First-principles data

| formula | space group | method | remark | result | experimental value |
|---|---|---|---|---|---|
| AgCd2AlSe4 | I-42m | r²SCAN+rVV10 and r²SCAN | - | isotropic average of the electronic dielectric tensor 6.30 | - |
| Sr$_3$MgGe$_2$O$_8$ | C2/c | DFT (r2SCAN) | - | electron Fröhlich parameter α$_e$ 2.73; stabilisation energy of the electron polaron 139 meV; polaronic electron mass 0.72 m_e; averaged LO-phonon energy E$_{LO}$ 49 meV | - |
| Fe(SeO$_4$)F | C2/c | r²SCAN+U | - | specific isochoric heat capacity c$_v$ at T = 298 K 0.594 J/g·K | - |
| orthorhombic plumbous chloride | - | r²SCAN and r²SCAN+rVV10 | - | static dielectric constant ε$_0$ 31.8 | static permittivity 33.5 (C23, at 5 MHz) |
| NiPdV$_2$O$_8$ | P$\bar{3}$m1 | r²SCAN+U | without LO-TO splitting | highest optical phonon frequency at Γ 1042 1/cm | - |
| CaAg$_2$V$_4$O$_{12}$ | P4/nbm | DFT (r2SCAN) | - | u$_{rms}$ of O along c at 298 K 0.112 Å; r.m.s. amplitude of thermal vibration of O transverse to the c-axis at T = 298 K 0.114 Å | - |
| TcSi | P213 | DFT (r2SCAN) | - | superconducting gap parameter Δ 0.44 meV; relative spread of SC gap values 26 %; London penetration depth λ$_L$ 77 nm; coherence length ξ 86 nm; electronic heat capacity coefficient renormalised by electron-phonon coupling 4.8 mJ/(K² mol of formula units); N_↑(E$_F$) + N_↓(E$_F$) 0.64 per eV per atom | - |
| La$_2$CoHfO$_6$ | P2$_1$/c | r²SCAN+U | - | rms vibrational amplitude of lanthanum along a single axis at T = 298 K 0.075 Å; rms vibrational amplitude of cobalt along a single axis at T = 298 K 0.069 Å; rms vibrational amplitude of hafnium along a single axis at T = 298 K 0.061 Å; rms vibrational amplitude of oxygen along a single axis at T = 298 K 0.086 Å | - |
| DyZn$_2$ | Imma | DFT (r2SCAN) | - | electrical resistivity at 300 K 33.0 μΩ cm | - |
| InAlSb2 | P-4m2 | DFT (r2SCAN) | - | NLO coefficient d$_{powder}$ 114 pm/V; largest nonlinear optical coefficient d with fundamental and second harmonic polarised in the same direction 156 pm/V; nonlinear optical Miller delta δ$_M$ 0.086 pm/V | - |
| tetragonal CuRh$_2$O$_4$ | - | DFT (r2SCAN) | - | percent expansion of the a axis for 1% volume expansion 0.10; percentage change in lattice constant c for a volume change of 1% 0.80 | - |
| Ba$_2$Fe$_2$Ti$_4$O$_{13}$ | C2/m | r²SCAN+U and HSE06 | - | static dielectric constant ε$_0$ 31.1 | - |